DFT-r2SCAN gives orthorhombic SmCaSi2 [Pmmn, orthorhombic] a heat of formation of -0.7 eV/atom.
DFT-r2SCAN gives KErSi2O6 [C2/c] an EST (hole) of 0.92 eV and a hole polaron level above the VBM of 2.37 eV.
DFT-r2SCAN predicts that Sc2SiTe [R-3m] has a heat of formation of -1.1 eV/atom.
r2SCAN+rVV10 gives tetragonal LiRbSe [P4/nmm, tetragonal] a net magnetization of 0.0 μ_B/atom.
DFT-HSE06 predicts that tetragonal Pr2VO8As [I-4m2, tetragonal] (remark: 4f levels left out) has a computed band gap of 5.1 eV.
DFT-r2SCAN gives Pt5Au3Al [C2/m] a net magnetization of 0.0 μ_B/atom.
DFT-r2SCAN gives orthorhombic Al3CuPN5 [C2221, orthorhombic] (temperature: 1500, phases: crystal) a DFT-MD volume of the crystalline solid at 1500 K of 10.37 Å³/atom.
r2SCAN+rVV10 gives cubic Na3TeF [Pm-3m, cubic] a shear modulus G of 25 GPa and an E-modulus of 60 GPa.
DFT-PBEsol gives Pb3HgRu4O14 [R-3m] a ρ_calc of 8.95 g/cm^3 and a D(EF) of 0.61 per eV per atom.
RPBE predicts that the tetragonal Pd3Ni (112) surface [I4/mmm, tetragonal] has a H adsorption energy (RPBE) of -0.35 eV, an O adsorption energy (RPBE) of 1.05 eV and a difference in energy of adsorption (H minus O) at the GGA-RPBE level of -1.40 eV.
DFT-r2SCAN predicts that rhombohedral Ir3Sb2Te6 [R-3, rhombohedral] has a cell volume per atom of 25 Å³/atom.
DFT-r2SCAN gives rhombohedral TaTiAgSrO6 [R3, rhombohedral] a cell volume per atom of 12 Å³/atom.
DFT-r2SCAN predicts that Ta9Sn2C6 [Cm] (no spin) has a ρ_calc of 13.11 g/cm^3, a cohesion energy of 7.73 eV/atom and a D(EF) of 0.381 per eV per atom.
DFT-PBEsol gives TaNbC [Pnma] a ρ_calc of 11.58 g/cm^3, an E_compound − E_competing phases of -13 meV/atom and a D(EF) of 0.22 per eV per atom.
DFT-r2SCAN gives orthorhombic zinc silicon diphosphide [Pna21, orthorhombic] a cell volume per atom of 19 Å³/atom.
DFT-HSE06 gives orthorhombic ZnCuAgSiS4 [Pna21, orthorhombic] a cell volume per atom of 20 Å³/atom.
DFT-PBEsol gives tetragonal Zn2CuNi2Si [P4/mmm, tetragonal] a heat of formation of -0.3 eV/atom.
DFT-r2SCAN gives rhombohedral Ag2Eu3 [R-3, rhombohedral] a ρ_calc of 7.13 g/cm^3, an E_compound − E_competing phases of 2 meV/atom, a cohesion energy of 2.71 eV/atom and a D(EF) of 0.73 per eV per atom.
DFT-r2SCAN predicts that the (210) surface of MnP-type MoAs [Pnma] has a work function Φ of 4.5 eV.
DFT-r2SCAN predicts that monoclinic Zr2TeO7 [P21/c, monoclinic] has a cell volume per atom of 12 Å³/atom.
r2SCAN+rVV10 predicts that the cubic Bi6Rh6NiMg4 (111) surface [Im-3m, cubic] (without spin polarization) has an E_surf of 1.0 J/m2.
r2SCAN+rVV10 predicts that the monoclinic OsRhSbTeS2 (010) surface [P21, monoclinic] (remark: may be polar) has an E_surf of 1.4 J/m2.
DFT-r2SCAN gives Ni6Ge3Sb [Amm2] a net magnetization of 0.0 μ_B/atom.
DFT-HSE06 predicts that orthorhombic CuK2Sb [Cmcm, orthorhombic] has a heat of formation of -0.4 eV/atom.